Computed values

Ni_B in NbB₂ (space group P6/mmm, hexagonal) was studied in DFT (r2SCAN), where its Ni Bader charge equals -0.85 e, its local magnetic moment on Ni equals 0 μB, its Ω_rel equals 6.6 Å^3 and its closest Ni-B contact equals 1.91 Å.
The (N_O + Hᵢ) complex in A-type La₂O₃ (charge -1, spin 1/2, on the O site with 6 La at a mean 2.73 Å, about C3v symmetry, nucleus: La with 7 O at 2.30 to 2.78 Å, 4.6 Å from the atom with the most spin, mean of 3 alike) was studied in DD-PBE0 on HSE06 geometries (remark: this charge is never the stable one), where its site spin magnetisation (Voronoi-cell integration) equals 0.005 electrons.
A B atom (bonded to 3 F, and to O of the surface) of intact adsorbed BF3 on hydroxylated m-HfO₂(001) at a bridging OH coverage of 7.6 nm⁻² (surface coverage 0.95 nm⁻²) was studied in PBEsol ΔSCF on r2SCAN+rVV10 geometries (remark: its lab check passed, but had no case like this), where its B 1s core ionization energy (relative to the vacuum level of the surface with no adsorbate, calibrated using one experimental peak) equals 199.18 eV.
An In atom (with a share of the trapped electrons; neighbours O at 2.12, 2.19, 2.24 and 2.30 Å; nearest metal Zn at 2.99 Å; 5.56 Å from the defect) at interstitial H (charge -1; as a hydroxyl; nearest metals In at 2.4 Å, Ga at 2.5 Å, In at 2.5 Å, In at 2.6 Å and Zn at 2.7 Å) in amorphous phase of In-Ga-Zn-O with 4:1:1 cation stoichiometry was studied in HSE06 on r2SCAN geometries (remark: such values missed their lab check, which had only other elements; a learned potential made the glass; it may ionize in a larger cell; metals trap two of the electrons, and in HSE06 such forms are almost never as stable as charge +1; includes a lasting rearrangement of the glass), where its nuclear quadrupole interaction constant C_Q(¹¹⁵In) equals 298 MHz and its EFG tensor asymmetry equals 0.38.